DFT results

The band of the bend of OH bonded to In and Zn (the higher in wavenumber of 2 such; one mode per cell) at the reacting site after the step O-H* + O-SiH2(NEt2)* → (O)2SiH2* + HNEt2 (earlier: SiH2(NEt2)2 binds at O-H and loses NEt2 as HNEt2) on a-InGaZnO₄ terminated by OH at an areal density of 6.9 nm⁻² (1.2 nm² cell) was studied in rev-vdW-DF2 (remark: such values missed their lab check in r2SCAN+rVV10; one small patch, and a learned potential made the glass; the product may have lower forms), where its harmonic frequency equals 857 cm^-1.

the transition state for diffusion of H into the Ni/Si-terminated NiSi(010) surface (axes b < a < c, the most weakly bound atom of an adsorbed layer of 10.4 H atoms/nm² (6 per cell), with the others left on the surface, between its most stable site up to 2.15 Å deep and that 2.15 to 4.3 Å deep) was studied in rev-vdW-DF2, where its maximal host-lattice displacement u_max produced jointly by all H atoms in the cell equals 0.30 Å and its E_strain of the host lattice (whole cell, due to all H atoms) equals 0.60 eV.

Within HSE06, Y_W–H_ad complex in free-standing monolayer 2H-WS₂ (remark: the same atoms are lower as another defect; not checked against measurements) is found to have a formation energy when neutral (from hcp Y, H2 gas and bcc W) of 1.37 eV.

Randomly placed interstitial N atoms in Mo3Si (Pm-3n) (6.2 per 100 lattice sites) was studied in GGA-PBEsol, where its atomic RMSD from ideal lattice sites equals 0.16 Å, its maximum principal strain across cells, referenced to the volume-matched perfect crystal, with an uncertainty of up to 2 percentage points equals 1.4 %, its average CN (interstitial–Si) equals 1 and its average CN (interstitial–Mo) equals 4.1.